Simulation summary

Formula & System & Method & Remark & Result \\
\hline
the aqueous reaction HF + [SiH2(OH)(BH3)]⁻ → SiH2F(OH) + [BH4]⁻ & undissociated molecules at 1 mol/L in pure water, no explicit solvent & DLPNO-CCSD(T)/CBS//B3LYP-D4 plus ωB97M-V/SMD solvation & ωB97M-V favors borates' fluorination far too much, to judge by measurements; the continuum hydrates HF too weakly; continuum solvation is poor at so high a charge & Gibbs energy of reaction at 25 °C -134.0 kJ/mol \\
reaction HF + Ti(OH)$_{3}$(OSi(OH)$_{3}$) → Si(OH)$_{4}$ + TiF(OH)$_{3}$ in aqueous solution & un-ionized molecules at 1 M in pure water, without explicit solvation & DLPNO-CCSD(T)/CBS//B3LYP-D4 plus ωB97M-V/SMD solvation & checked against only a few measurements; the continuum hydrates HF too weakly & Gibbs energy of reaction at 25 °C -35.7 kJ/mol \\
solution-phase reaction H$_{2}$O + SiH(OH)(GeH$_{3}$)$_{2}$ → SiH(OH)$_{2}$(GeH$_{3}$) + GeH$_{4}$ (solvent: water) & un-ionized molecules at 1 M in pure water, without explicit solvation & ωB97M-V/C-PCM//B3LYP-D4 & checked against only a few measurements & Gibbs energy of reaction at 25 °C -99.6 kJ/mol \\
solution-phase reaction SiH$_{2}$F(SiH$_{3}$) + H$_{2}$O → HF + SiH$_{2}$(OH)(SiH$_{3}$) (solvent: water) & un-ionized molecules at 1 M in pure water, without explicit solvation & ωB97M-V/SMD//B3LYP-D4 & checked against only a few measurements; the continuum hydrates HF too weakly & Gibbs energy of reaction at 25 °C 32.1 kJ/mol; electronic energy of reaction 41.1 kJ/mol \\
solution-phase reaction H$_{2}$O + GaCl$_{2}$(PH$_{2}$)(H$_{2}$O) → PH$_{3}$ + GaCl$_{2}$(OH)(H$_{2}$O) (solvent: water) & un-ionized molecules at 1 M in pure water, without explicit solvation & DLPNO-CCSD(T)/CBS//B3LYP-D4 plus ωB97M-V/SMD solvation & checked against only a few measurements & Gibbs energy of reaction at 25 °C -10.5 kJ/mol \\
aqueous reaction H3PO4 + H4O6Si2 (SMILES O[Si]1(O)O[Si](O)(O)O1) → Si(OH)2(OSi(OH)3)(OP(O)(OH)2) & un-ionized molecules at 1 M in pure water, without explicit solvation & ωB97M-V/SMD//B3LYP-D4 & checked against only a few measurements & Gibbs energy of reaction at 25 °C -81.7 kJ/mol; electronic energy of reaction -136.7 kJ/mol \\
the aqueous reaction H3PO4 + H8O13Si8 (SMILES O[Si]12O[SiH]3O[SiH]4O[SiH]5O[SiH](O3)O[SiH](O[SiH](O5)O[SiH](O4)O1)O2) → H11O17PSi8 (SMILES O=P(O)(O)O[Si]1(O)O[SiH]2O[SiH]3O[SiH](O)O[SiH]4O[SiH](O3)O[SiH](O2)O[SiH](O4)O1) & undissociated molecules at 1 mol/L in pure water, no explicit solvent & ωB97M-V/C-PCM//B3LYP-D4 & checked against only a few measurements & Gibbs energy of reaction at 25 °C 28.9 kJ/mol \\
the aqueous reaction H2O2 + Ge(OH)4 → H2O + Ge(OH)3(OOH) & undissociated molecules at 1 mol/L in pure water, no explicit solvent & ωB97M-V/C-PCM//B3LYP-D4 & checked against only a few measurements & Gibbs energy of reaction at 25 °C 20.4 kJ/mol \\